{"compound": "isolated neutral Ag–Hf atom pair", "system": "lowest electronic state found", "method": "scalar-relativistic r2SCAN", "highest occupied molecular orbital energy at a separation of 0.4 Å [eV]": -3.86, "highest occupied molecular orbital energy at a separation of 0.45 Å [eV]": -4.33, "highest occupied molecular orbital energy at a separation of 0.5 Å [eV]": -3.95, "highest occupied molecular orbital energy at a separation of 0.6 Å [eV]": -3.17, "highest occupied molecular orbital energy at a separation of 0.7 Å [eV]": -3.98, "highest occupied molecular orbital energy at a separation of 0.8 Å [eV]": -4.12}
{"compound": "tetragonal P42/nmc Hf0.5Zr0.5O2 with Gd substituting 12.5% of the cation sites and charge-compensating vacancies on 3.12% of the O sites", "system": "clamped to the polar phase's (001) plane at -2% biaxial strain, in its own lowest orientation, one quasi-random Hf14Zr14Gd4O62 cell", "method": "r2SCAN+rVV10", "remark": "not checked against measurements; the tetragonal cell is distorted, and is tetragonal only on average; nearer to cubic than to tetragonal", "shortest axis of the pseudocubic unit cell [Å]": 4.985, "intermediate pseudocubic lattice constant [Å]": 5.162, "pseudocubic long-axis length [Å]": 5.195}
{"compound": "C", "space_group": "Fd-3m", "system": "As on C's site next to a vacancy of C, charge 0, spin 1/2, about C2h symmetry, nucleus: C with 4 C at 1.53 to 1.55 Å, 2.44 Å from the atom with the most spin, mean of 4 alike", "method": "PBEsol on HSE06 geometries", "¹³C isotropic hyperfine parameter a_iso [MHz]": 4.19, "b(¹³C) (where A∥ = a + 2b) [MHz]": 1.98, "Voronoi atomic spin population ρ [electrons]": 0.013}
{"compound": "the reaction MoOI2* → MoOI* + I* on Mo(110) precovered with 10.7 O per nm²", "system": "1.12 nm² cell", "method": "harmonic transition-state theory on rev-vdW-DF2", "remark": "this method missed its lab check on clean surfaces' barriers; the layer rearranges into a higher form than its reference, and a lower one may exist; the layer has a lower arrangement that the search missed; the barrier may be too high, as the path starts above the reactants' lowest state; no saddle, and the path may rise further", "base-10 logarithm of the per-site reverse rate constant in s⁻¹ at 300 °C and unit coverages": -9.2}
{"compound": "gallium phosphide (GaP)", "system": "O incorporated on the P sublattice adjacent to Zn incorporated on the Ga sublattice (OP–ZnGa), charge 0, C3v symmetry, local vibrational mode: the highest of 2, 2-fold degenerate", "method": "PBEsol at r2SCAN's lattice", "remark": "may lie within the host's longitudinal optical band", "harmonic wavenumber for a supercell of 64 lattice sites with single-k-point sampling [1/cm]": 411}
{"compound": "tetragonal P42/nmc Hf0.5Zr0.5O2 with Ga substituting 6.25% of the cation sites and charge-compensating vacancies on 1.56% of the O sites", "system": "clamped to the polar phase's (001) plane at -3% biaxial strain, in its own lowest orientation, one quasi-random Hf15Zr15Ga2O63 cell", "method": "DFT (r2SCAN)", "remark": "not checked against measurements; the tetragonal cell is distorted, and is tetragonal only on average", "mean electronic dielectric constant": 4.78}
{"compound": "oxygen vacancy (V_O) in amorphous indium zinc oxide with In:Zn = 1:2", "system": "mean over samples, Fermi level at the conduction band minimum, against ½O2", "method": "HSE06 (relaxed in HSE06)", "remark": "a learned potential made the glass; not checked against measurements", "sum of the lowest formation energy and the long-range migration barrier, charge +2 [eV]": 2.89}
{"compound": "amorphous InGaZnO4 of low density (5.53 g/cm³)", "system": "In atom (neighbours O at 2.10, 2.12, 2.14 and 2.23 Å; H at 1.81 Å; nearest metal Ga at 3.16 Å; 1.81 Å from the defect) at interstitial H (charge -1; as H on metal; nearest metals In at 1.8 Å, In at 2.1 Å, Zn at 2.9 Å, In at 3.4 Å and In at 3.5 Å)", "method": "DFT (r2SCAN)", "remark": "such values missed their lab check, which had only other elements; a learned potential made the glass; usually not the lowest form at this charge", "¹¹⁵In quadrupolar coupling constant C_Q [MHz]": -108, "EFG asymmetry parameter η": 0.50}
{"compound": "antipolar o-HfO2 (Pbca) with 3.12% Ba cation substitution compensated by 1.56% vacancies on the O sublattice", "system": "clamped to the polar phase's (111) plane at -1% biaxial strain, in its own lowest orientation, one quasi-random Hf31BaO63 cell", "method": "DFT (LDA)", "remark": "not checked against measurements", "shortest axis of the pseudocubic unit cell [Å]": 4.944, "intermediate pseudocubic lattice constant [Å]": 5.016, "pseudocubic long-axis length [Å]": 5.180}
{"compound": "clean NiAl(110)", "system": "surface Ni atom (bonded to 6 Al and 3 Ni, and to S of the adsorbate; 0.2 Å below the adsorbate-free surface's top heavy atom) beside reacted SOCl2 (split into OS (on Al and Ni) and 2 × Cl (on Al and Ni)), coverage 1.08 per nm²", "method": "r2SCAN on r2SCAN+rVV10 geometries", "remark": "other products may be lower", "ground-state Bader charge of Ni [e]": -1.42, "Bader charge on core-ionised Ni, counting the hole's positive charge [e]": -0.75}
{"compound": "gas-phase dissociative electron attachment e⁻ + SiCl2(OSiMe3) → SiCl(OSiMe3)⁻ + Cl", "method": "r2SCAN-D4//ωB97X-D3(BJ)", "remark": "not checked against measurements", "0 K thermochemical limit for the reaction [eV]": 2.41}
{"compound": "organosilicate glass (SiCOH) with CH3/Si = 1/3 (Si30C10O55H30 model)", "system": "one CO molecule, at one cell's bottleneck, in a ring of 11 Si and 11 O atoms, centred 1.73 Å from the nearest atom of the undisturbed glass, closest contact O to H 2.29 Å", "method": "PBE0-D3(BJ) on r2SCAN+rVV10 geometries", "remark": "not checked against measurements; the glass is a bond-switching model", "energy barrier for permeation from the gas phase to the highest saddle point on the most favourable path through the glass [eV]": 0.53, "activation energy for diffusion, from the most stable site to the top of the easiest path through the glass [eV]": 0.82}
{"compound": "amorphous HfF4", "system": "reaction Hf(C2H5)* + F* + C2H6(g) → Hf(C2H5)2* + HF(g) at a top Hf atom (originally bonded to 6 F), 1.39 nm² cell", "method": "rev-vdW-DF2//r2SCAN+rVV10", "remark": "not checked against measurements; one site of one small amorphous model", "reaction energy of the ligand uptake step [eV]": 2.36}
{"compound": "amorphous SiO2 film with TiN(001) top and bottom electrodes and 1.7 × 10¹⁴ cm⁻² of extra oxygen", "system": "Si atom (bonded to 1 H at 1.58 Å, 4 O at 1.71 to 1.89 Å and 1 N at 1.94 Å; bonded to the added H; 2.1 Å into the amorphous SiO2 from the electrode's outer plane) at interstitial H (2.0 Å into the amorphous SiO2 from the electrode's outer plane) in a stack", "method": "PBEsol ΔSCF on r2SCAN geometries", "remark": "atoms' shifts narrowly missed their lab check; one small model of the interface; the frozen core made Si's shifts 12% too large in test molecules", "change in the same atom's Si 2p binding energy on introducing the defect [eV]": -0.27, "Si 2p binding-energy shift excluding final-state screening, vs. the same atom with no defect [eV]": -0.05, "final-state term of ΔEB(Si 2p) relative to the same atom in the defect-free model [eV]": -0.22}
{"compound": "Cu(100), with half a layer of Cl in fourfold hollows (c(2×2))", "system": "reaction H2 → H* + H* (on the surface's metal atoms), 1.01 nm² cell", "method": "optB88-vdW//r2SCAN+rVV10", "remark": "not checked against measurements", "energy of the adsorbed products relative to the separated reactants, with surface annealing [eV]": 0.46}
{"compound": "bare Cu(111) surface relative to amorphous SiO2 with 4.1 OH nm⁻²", "system": "initial uptake of (cyclopentadienyl)tris(dimethylamido)hafnium after the inhibitor diethyl sulfide (100 Pa; a layer with a one-molecule gap in each cell wherever it stays), precursor at 10 Pa", "method": "transition-state theory on rev-vdW-DF2//r2SCAN+rVV10 (no better than guessing on published processes)", "remark": "this method missed its lab check on sticking probabilities; first steps on ideal surfaces, not a film's selectivity; one patch of a glass that a learned potential made; the slab has a lower form; this approach missed its lab check on selectivity; uptake on Cu(111) is rough", "base-10 logarithm of the uptake rate on Cu(111) relative to SiO2 at 150 °C": -1.6, "base-10 logarithm of the uptake rate on Cu(111) relative to SiO2 at 250 °C": -2.5, "base-10 logarithm of the uptake rate on Cu(111) relative to SiO2 at 350 °C": -3.1}